First-principles data

compound; symmetry; case; functional; remark; result
germanium (Ge); P63/mmc; four-layer cubic inclusion on (0001), interface pair recurring every 59 Å; TASK on r2SCAN geometries; "not checked against measurements; a shift away from the gap comes only from the repetition"; "calculated band gap narrowing -0.031 eV; valence band edge relative to the perfect crystal's -0.023 eV; conduction band edge relative to the perfect crystal's 0.008 eV"
aluminum antimonide (AlSb); F-43m; coherent twin boundary with (111) as the twin plane, rotational twin, 3% compressive strain normal to the plane, including the work against the corresponding constant stress, periodic images 34 Å apart; HSE06 on r2SCAN geometries; "not checked against measurements; a shift away from the gap comes only from the repetition"; "calculated band gap narrowing 0.001 eV; valence band edge relative to the perfect crystal's -0.003 eV; conduction band edge relative to the perfect crystal's -0.004 eV"
CdTe; F-43m; inclusion of four hexagonally stacked layers on (111), both faces together, repeated every 61 Å; HSE06 on r2SCAN geometries; "not checked against measurements; a shift away from the gap comes only from the repetition"; "calculated band gap narrowing -0.005 eV; valence band edge relative to the perfect crystal's 0.006 eV; conduction band edge relative to the perfect crystal's 0.011 eV"
gallium antimonide (GaSb); F-43m; (110) APB with an in-plane rigid-body translation, after in-plane rigid-body translation from the ideal structure, repeat period 30 Å; TASK on r2SCAN geometries; "not checked against measurements; a shift away from the gap comes only from the repetition"; "calculated band gap narrowing 0.116 eV; valence band edge relative to the perfect crystal's 0.143 eV; conduction band edge relative to the perfect crystal's 0.027 eV"
indium(III) antimonide (InSb); F-43m; (111) ESF, periodic images 49 Å apart; TASK on r2SCAN geometries; "not checked against measurements; a shift away from the gap comes only from the repetition"; "calculated band gap narrowing -0.002 eV; valence band edge relative to the perfect crystal's 0.009 eV; conduction band edge relative to the perfect crystal's 0.011 eV"
indium(III) nitride (InN); P63mc; I1 stacking fault on (0001), ε∥ = +2% (biaxial, in-plane, tension positive), repeat distance 48 Å; HSE06 on r2SCAN geometries; not checked against measurements; "calculated band gap narrowing 0.027 eV; valence band edge relative to the perfect crystal's 0.007 eV; conduction band edge relative to the perfect crystal's -0.020 eV; calculated band gap without the fault 0.573 eV"
gallium(III) nitride (GaN); P63mc; (11-20) PSF, translation 1/2[1-101], fault repeat distance of 30 Å; HSE06 on r2SCAN geometries; not checked against measurements; "calculated band gap narrowing 0.093 eV; valence band edge relative to the perfect crystal's 0.073 eV; conduction band edge relative to the perfect crystal's -0.019 eV; calculated band gap without the fault 3.214 eV"
indium(III) phosphide (InP); P63mc; (11-20) IDB*, periodic images 30 Å apart; TASK on r2SCAN geometries; "not checked against measurements; a shift away from the gap comes only from the repetition"; "calculated band gap narrowing -0.034 eV; valence band edge relative to the perfect crystal's -0.005 eV; conduction band edge relative to the perfect crystal's 0.029 eV"
gallium(III) arsenide (GaAs); F-43m; anti-phase boundary on the (110) plane, with in-plane displacement from the ideal configuration, normal strain ε⊥ = +3%, including work against constant σ⊥, fault repeat distance 31 Å; TASK on r2SCAN geometries; not checked against measurements; "calculated band gap narrowing 0.331 eV; valence band edge relative to the perfect crystal's 0.234 eV; conduction band edge relative to the perfect crystal's -0.097 eV"
CdS; P63mc; I2 stacking fault on (0001), under 2% compressive biaxial strain in the plane, repeated every 48 Å; HSE06 on r2SCAN geometries; not checked against measurements; "calculated band gap narrowing 0.013 eV; valence band edge relative to the perfect crystal's 0.003 eV; conduction band edge relative to the perfect crystal's -0.011 eV; calculated band gap without the fault 2.153 eV"
aluminum arsenide (AlAs); F-43m; embedded four-layer slab with hexagonal stacking on (111), interface pair recurring every 53 Å; TASK on r2SCAN geometries; "not checked against measurements; a shift away from the gap comes only from the repetition"; "calculated band gap narrowing 0.011 eV; valence band edge relative to the perfect crystal's 0.051 eV; conduction band edge relative to the perfect crystal's 0.040 eV"
boron phosphide (BP); F-43m; (111) intrinsic stacking fault, periodic images 45 Å apart; TASK on r2SCAN geometries; "not checked against measurements; a shift away from the gap comes only from the repetition"; "calculated band gap narrowing 0.021 eV; valence band edge relative to the perfect crystal's 0.064 eV; conduction band edge relative to the perfect crystal's 0.043 eV"
zinc(II) selenide (ZnSe); F-43m; anti-phase boundary on the (110) plane, with in-plane displacement from the ideal configuration, normal strain ε⊥ = +3%, including work against constant σ⊥, fault repeat distance 31 Å; TASK on r2SCAN geometries; not checked against measurements; "calculated band gap narrowing 1.555 eV; valence band edge relative to the perfect crystal's 0.718 eV; conduction band edge relative to the perfect crystal's -0.837 eV"
carbon (C); Fd-3m; coherent twin boundary with (111) as the twin plane, 3% out-of-plane tensile strain, with work against the resulting constant stress counted in the energy, periodic array with 36 Å spacing; DFT-r2SCAN; "not checked against measurements; a shift away from the gap comes only from the repetition"; "calculated band gap narrowing -0.039 eV; valence band edge relative to the perfect crystal's 0.016 eV; conduction band edge relative to the perfect crystal's 0.055 eV"
beryllium selenide (BeSe); F-43m; (111) ESF, periodic images 48 Å apart; TASK on r2SCAN geometries; "not checked against measurements; a shift away from the gap comes only from the repetition"; "calculated band gap narrowing -0.030 eV; valence band edge relative to the perfect crystal's 0.014 eV; conduction band edge relative to the perfect crystal's 0.043 eV"
scandium mononitride (ScN); Fm-3m; coherent twin on (111) whose composition plane is a cation layer, periodic images 28 Å apart; HSE06 on r2SCAN geometries; not checked against measurements; "calculated band gap narrowing 0.067 eV; valence band edge relative to the perfect crystal's 0.032 eV; conduction band edge relative to the perfect crystal's -0.035 eV; calculated band gap without the fault 0.916 eV"